First-principles data

## SnTh2O5 in #129
HSE06 hybrid DFT results
theoretical least direct gap: 3.26 eV